Q: What does r2SCAN+U give for Ba8Y4CuW3O24 [I4/mmm]?
A: The maximum local magnetic moment is 0.71 μ_B, the net magnetization is 0.00 T and the energy gain of the FM state over the most stable alternative spin configuration is -8 meV per magnetic atom.

Task: estimate the r2SCAN+rVV10 result for La3SiSb [Pnma].
Answer: B_0 54 GPa